Calculated properties

rhodium copper indium boride Rh2CuInB (P4/mmm, No. 123); OFR2; heat of formation -0.28 eV atom⁻¹
gallium aluminum antimonide GaAl2Sb3 (Pmn2_1, No. 31); revTPSS (remark: doubtful: it includes the strain energy of another functional's geometry); heat of formation -0.09 eV atom⁻¹